DFT results

Q: What does scalar-relativistic r2SCAN give for a pair of neutral Hg and Tl atoms in vacuum (lowest-lying state found, unrestricted orbitals)?
A: The number of unpaired electrons (n_α − n_β) at r = 0.45 Å is 1, the number of unpaired electrons (n_α − n_β) at r = 0.5 Å is 1, the number of unpaired electrons (n_α − n_β) at r = 0.6 Å is 3, the number of unpaired electrons (n_α − n_β) at r = 0.7 Å is 1, the number of unpaired electrons (n_α − n_β) at r = 0.8 Å is 1 and the number of unpaired electrons (n_α − n_β) at r = 0.9 Å is 1.